We ran DFT (PBE) on Mn substituting for Bi (MnBi) in a sheet of BiSbSe3 (14.3% Mn-doped) (remark: doubtful) and found that its work function Φ is 5.29 eV.
When the (001) surface of Nb4CrN5 (I4/mmm) (11.0 Å film) is calculated with vdW-DF-cx (remark: not the ground state), the work function Φ is 3.26 eV.